Crystal, Symmetry, Case, Method, Remark, Result
Si3N4/GaN system (polar GaN orientations), -, N atom (bonded to 3 Ga at 1.81 to 1.88 Å; 3.0 Å from the defect's centre; 1.0 Å into the GaN from the interface at the N face (000-1) of GaN) at an N vacancy (charge +1; 3.3 Å into the GaN from the interface at the N face (000-1) of GaN) in a stack, r²SCAN ΔSCF on HSE06 geometries, atoms' shifts narrowly missed their lab check; one small model of the interface, N 1s core-level shift (CLS) from the mean binding energy inside the GaN in the absence of the defect -0.12 eV
Ti2AlC, P63/mmc, "Cl trapped at a vacancy of C, Cl next to 6 Ti", r2SCAN, -, q_Bader(Cl) -1.19 e; Cl Bader volume 15.9 Å³
"aqueous conversion of [Ru(C2O4)(OH)(H2O)3]⁻ (octahedral, singlet, ligand bound by 2 carboxyl O) to [Ru(C2O4)(OH)(H2O)4]⁻ (octahedral, singlet, ligand bound by 1 carboxyl O)", -, "balanced by liquid water; ligand, in any protonation state: oxalate", r²SCAN-D4/SMD//B3LYP-D4 with no outer waters, not checked against measurements, Gibbs energy change under standard-state conditions at 25 °C 30.5 kJ mol⁻¹
amorphous Ga-Zn oxide (Ga:Zn = 1:1), -, "O atom (bonded to 2 Ga and 1 Zn at 1.83 to 1.97 Å), defect-free, quenched sample 4", r2SCAN, such values missed their lab check; a learned potential made the glass, nuclear quadrupole coupling constant C_Q of ¹⁷O 4.70 MHz; asymmetry η_Q of the quadrupole coupling tensor 0.71
GaN, -, "Mn–Sc complex (Mn_Ga–Sc_Ga), charge 0, spin 2, about Cs symmetry, nucleus: Ga with 4 N at 1.92 to 1.95 Å, 3.22 Å from the atom with the most spin, mean of 2 alike", PBEsol on HSE06 geometries, -, ⁶⁹Ga nuclear quadrupole coupling eQV_zz/h 2.67 MHz; ∫(ρ↑ − ρ↓) dV over the atom's Voronoi cell 0.016 electrons
decomposition of surface-bound Rh(cyclo-CCHCHCHCH) to adsorbed Rh and adsorbed cyclo-CCHCHCHCH on rhodium (111), -, -, harmonic transition-state theory on RPBE//rev-vdW-DF2, "an adsorbate's ring lies on the surface, and has nearly left its metal", log10 of the forward rate constant in s⁻¹ at 200 °C 3.6; log10 of the forward rate constant in s⁻¹ at 300 °C 5.2; log10 of the forward rate constant in s⁻¹ at 400 °C 6.3
Ir(100) + 20.4 O/nm² (adsorbed on the bare surface), -, 1.18 nm² cell, r²SCAN+rVV10, "a rebuilt layer, which a real surface needn't reach; from a provisional projection; r2SCAN+rVV10's magnetism here may be an artefact; this coverage is unstable against its neighbours, or a lower structure was missed", "ICOHP_avg before modification (unbroken backbonds to Ir neighbors, lifted surface Ir coordinated to 6 added O) -1.69 eV; average ICOHP of the intact back bonds to Ir after modification, for a lifted surface Ir atom bonded to 6 added O -0.59 eV"
a single F adatom on bare GaAs(110), -, -, r²SCAN+rVV10, -, "nearest Ga neighbor distance in the transition-state geometry of the most favorable hop 2.07 Å; height h at the TS of the most favorable hop, above the top atom of the clean surface 0.37 Å; Bader charge in the transition state (TS) of the easiest hop -0.79 e; size of the adatom's Hirshfeld spin moment at the activated state of the easiest hop 0.00 μ_B"
bare Cu(111), -, "C atom (bonded to N and 3 C) of intact adsorbed tBuNH2, coverage 1.14 per nm²", r²SCAN ΔSCF on r²SCAN+rVV10 geometries, "its lab check passed, but had no case like this; the hole is probably overscreened in this small cell", C 1s core-level binding energy relative to E_F (calibrated against one experimental peak) 286.53 eV
the reaction N2H4* → NH2NH* + H* on Mo(321) precovered with 10.8 F per nm², -, 1.11 nm² cell, r²SCAN+rVV10//rev-vdW-DF2, the same calculation in rev-vdW-DF2 missed its lab check on clean surfaces' barriers, "reverse activation barrier from the separately adsorbed products 1.24 eV; ΔE_a,app (covered − clean), with gas-phase reference states 0.75 eV"
ordered AlSb0.125As0.875, F-43m, "interstitial Cr (Cr_i), an ordered alloy", DD-RSH-CAM, a lower state may be missing; less sure for a partly filled d or f shell; a charge may not be stable; this method missed its lab check, (2+/+) level relative to the valence band maximum 0.27 eV; (2+/+) level's depth below the conduction band minimum 1.51 eV
α-Al2O3, R-3c, "Si–Si complex (Si_Al–Si_Al), charge +1, spin 1/2, about C1 symmetry, nucleus: O with 1 Si at 1.70 Å and 2 Al at 1.85 to 1.96 Å, 2.45 Å from the atom with the most spin", HSE06, this charge is never the stable one, ¹⁷O principal hyperfine coupling constant (smallest in magnitude) -102 MHz; oxygen-17 hyperfine interaction tensor eigenvalue with the middle absolute value -102 MHz; largest-magnitude principal value of the ¹⁷O hyperfine tensor -132 MHz; A_iso^core(¹⁷O) 6.13 MHz
CdTe, -, Gd dopant on a Cd site (Gd_Cd), DD-RSH-CAM, this method missed its lab check, most positive thermodynamically stable charge state 1 e; lowest stable defect charge state 0.00 e
Si0.5Ge0.5(100)-(2×1):Cl with one Cl per dimer atom, -, "Ga atom (in C4H10Ga; bonded to 2 C, and to 2 Cl of the surface) of reacted GaEt3 (split into C4H10ClGa (with Cl from the slab, on Cl) and C2H5 (on Ge)), coverage 0.82 per nm²", r²SCAN ΔSCF on r²SCAN+rVV10 geometries, "its lab check passed, but had no case like this; one random arrangement of the alloy; its calibration, in a metal, may not carry over; other products may be lower", "Ga 2p3/2 core ionization energy (relative to the vacuum level of the surface with no adsorbate, calibrated using one experimental peak) 1122.81 eV"
Si(100)-(2×1):H with one H per dimer atom, -, "etch step H2O2(g) → H2O (near the surface, with no covalent bond to it) + O (on a further Si and a further Si), with the surface's Si-Si parted (the first reaction of H2O2 near the Si-Si dimer bond of (*Si)2(*SiH)SiH; biaxially strained by -2%), 1.14 nm² cell", HSE06-D3(BJ)//r²SCAN+rVV10, not checked against measurements, adsorption energy of the pre-reaction complex (negative if exothermic) -0.21 eV; ΔE (separated reactants → product) -5.22 eV
ordered In0.75Al0.25As, P-43m, "Se dopant on an As site (Se_As), an ordered alloy, in the growth that favours it most, with chemical potentials relative to the elements of -1.12 eV for Se and -0.42 eV for As", r²SCAN+rVV10 with HSE06 band edges + a hydrogenic model with r²SCAN's band mass, not checked against measurements, formation energy E_f of the defect with charge 0 for a Fermi level at the top of the valence band 0.51 eV
Ge-Ge bond oxidation of Ge(GeH3)2(OH)-GeH3 (germanium cluster model) by H2O2 with F⁻ in aqueous solution, -, "3 further explicit waters, etchant at 1 mol/L, its parts already together, multistep oxidation", r²SCAN-D4/SMD//B3LYP-D4, "this method missed its lab check; in ωB97M-V/SMD it lies below a neighboring minimum, so is no barrier from that side", Gibbs free energy of the first transition state (Ge-O bond formation and 2 H transfers) relative to the separated reactants at 25 °C 57.2 kJ mol⁻¹
"aqueous WO2(OH)-OWO2OH + H2O2 reaction (W–O cleaved, etchant O–O bond preserved, WO3 cluster model)", -, "3 further explicit waters, etchant at 1 mol/L, a path on which the metal first binds the new group", ωB97M-V/SMD//B3LYP-D4, "this method missed its lab check; the change with temperature is unreliable; the metal has fewer neighbors than in many solids, so may react far more easily than its film; the metal may hold too few waters; ωB97M-V's barriers on metals are below measured ones; forms with a further bridge, which can be much lower, were left out", Δ‡G at 80 °C (greatest increase from the reactants or any preceding local minimum) 59.6 kJ mol⁻¹; lg(k/s⁻¹) per bond from Eyring theory at 80 °C and c(etchant) = 1 mol/L 4.0
the gas-phase silylation Ir(hfac)(CO)2 + Si2H6 → Ir(SiH3)(CO)2 + SiH3OC(CF3)(CHC(CF3)(O)), -, hfac: hexafluoroacetylacetonate, ωB97M-V//ωB97X-D3(BJ), -, "transmission coefficient κ (Eckart tunneling, highest TS, 100 °C) 1; transmission coefficient κ (Eckart tunneling, highest TS, 200 °C) 1; transmission coefficient κ (Eckart tunneling, highest TS, 300 °C) 1; transmission coefficient κ (Eckart tunneling, highest TS, 400 °C) 1"
amorphous SiO2 surface model (OH coverage = 4.1 nm⁻²), -, "gain peak (mostly the N-C stretch of CH3 bonded to N; the higher in wavenumber of 2 such) in the infrared difference spectrum (after less before, reacting groups only, field normal to the surface, 20 cm-1 line width) of the step O-H* + Hf(NEtMe)4 → O-Hf(NEtMe)3* + HNEtMe, 1.5 nm² cell", r²SCAN+rVV10, "not checked against measurements; one small patch, and a learned potential made the glass; the product may have lower forms", "IR intensity gain per cell, expressed as a single line of equal peak height 26 km/mol"
(110) MgF2 surface, -, "reaction Mg* + 2 F* + 2 H(Me2amd)(g) → Mg vacancy + Mg(Me2amd)2(g) + 2 HF(g) (Me2amd = N,N'-dimethylacetamidinate) at a top Mg atom (originally bonded to 5 F), 1.58 nm² cell", RPBE//r²SCAN+rVV10, r2SCAN+rVV10 missed its lab check on which materials etch, overall reaction energy per removed atom 4.81 eV
amorphous InGaZnO4 (cooled at 3 K/ps), -, "Zn atom (bonded to 4 O; 3.27 Å from the defect) at an O vacancy holding one H (charge -1; as H on metal; the missing O was bonded to 2 In and 1 Zn; nearest metals In at 1.8 Å, In at 1.9 Å, Zn at 2.2 Å, Ga at 3.3 Å and Zn at 3.5 Å)", LAK on r²SCAN geometries, "such values missed their lab check; a learned potential made the glass; it may ionize in a larger cell; metals trap two of the electrons, and in HSE06 such forms are almost never as stable as charge +1", electric quadrupole interaction constant C_Q(⁶⁷Zn) 28.7 MHz
short-circuited W(110)/HfO2(001)/W(110) capacitor with a polar Pca2_1 film, -, "10 cation planes thick, bcc W strained to fit the film, abrupt single-domain model, polarization counted from cubic fluorite", HSE06 band edges on the r²SCAN+rVV10 line-up, this method missed its lab check, electron Schottky barrier height with polarization pointing away from the interface 2.30 eV; electron injection barrier at the electrode to which the polarization points 2.78 eV; p-type Schottky barrier with polarisation pointing away from the interface 3.85 eV; Schottky barrier for holes Φ_Bp (P toward the contact) 3.37 eV
bare (-111) surface of monoclinic HfO2, -, "etch step *HfF + HF(g) → *HfF-F + H (on 1 O), where F is shared with Hf (HF splitting its H-F bond; once the site has reacted with 1 HF), 1.31 nm² cell", HSE06-D3(BJ)//r²SCAN+rVV10, not checked against measurements; a higher saddle may lie on the way; the saddle covers only a later part of the step, activation barrier from the start of the path 0.12 eV; transition state energy with respect to the separated reactants -1.32 eV
ZrSi2, Cmcm, "C49 structure, axes c < a < b, in tension along [010], other stresses relaxed", r2SCAN, -, strain energy at 1% tensile strain 0.8 meV/atom; strain energy at 2.5% tensile strain 4.9 meV/atom; strain energy at 5% tensile strain 19.3 meV/atom; strain energy at 7.5% tensile strain 41.7 meV/atom; strain energy at 10% tensile strain 71.2 meV/atom; strain energy at 12.5% tensile strain 106.9 meV/atom
Ge(100)-(2×1):H with one H per dimer atom, -, "etch step F2(g) → 2 F (together on a further Ge), with the surface's Ge-Ge parted (the first reaction of F2 near the Ge-Ge dimer bond of (*Ge)2(*GeH)GeF), 1.28 nm² cell", rev-vdW-DF2//r²SCAN+rVV10, not checked against measurements, ΔE (separated reactants → product) -4.23 eV
"P42/nmc-phase HfO2 whose cation sites are 6.25% Ba and whose O sites are 3.12% vacant, the vacancies compensating the dopant", -, "clamped to the polar phase's (001) plane at -2% biaxial strain, in its own lowest orientation, one quasi-random Hf30Ba2O62 cell", HSE06 on r²SCAN+rVV10 geometries, "not checked against measurements; the tetragonal cell is distorted, and is tetragonal only on average", "HOMO energy relative to the polar Pca2_1 film, anion-aligned -0.13 eV; CBM position referenced to the CBM of the polar Pca21 film, using anion alignment 0.18 eV"
CH3N(CH3)CH2CH2(a) → CH3N(CH3)CHCH2(a) + H(a) on the Al-terminated (10-11) face of Ni2Al3, -, -, rev-vdW-DF2, not checked against measurements, reaction energy for separately adsorbed reactants and products -0.06 eV
gaseous Ni(PF3), -, name: (trifluorophosphine)nickel, binary-encounter-Bethe (BEB) theory on G0W0 levels//ωB97X-D3(BJ), not checked against measurements, electron-impact total ionization cross section (TICS) at 8 eV 0.0818 Å²; electron-impact total ionization cross section (TICS) at 10 eV 0.640 Å²; electron-impact total ionization cross section (TICS) at 12 eV 1.19 Å²; electron-impact total ionization cross section (TICS) at 15 eV 1.98 Å²; electron-impact total ionization cross section (TICS) at 20 eV 3.60 Å²; electron-impact total ionization cross section (TICS) at 30 eV 6.59 Å²
"oxygen-deficient Hf0.5Zr0.5O2 in the antipolar Pbca phase, with 3.12% of oxygen sites empty and no charge compensation", -, "clamped to the polar phase's (001) plane at -2% biaxial strain, in its own lowest orientation, one quasi-random Hf16Zr16O62 cell", r²SCAN+rVV10, -, "Q_Bader(Hf), mean 2.72 e; Q_Bader(Zr), mean 2.54 e; Q_Bader(O), mean -1.36 e"
ZrC, Fm-3m, Re migration by the interstitial mechanism, r2SCAN, not checked against measurements, "3D migration barrier 0.56 eV; formation energy of the highest transition state for Re migration, referenced to bulk Re 9.19 eV"
unsupported 6-cation-layer slab model of the rutile (P42/mnm) TiO2 (110) surface, -, "2×1 cell, bare, doped with 2 La for Ti and 1 O vacancy per 38 Å² cell, dopants in the outermost cation layer", r²SCAN+rVV10, not checked against measurements, site-averaged lanthanum effective coordination number 6.2; average La bond length 2.434 Å; mean Bader charge q_B of lanthanum 2.18 e; minimum distance between lanthanum atoms 3.73 Å; closest La-to-O-vacancy distance 0.68 Å; mean bond-vector change far from the dopant atoms 0.02 Å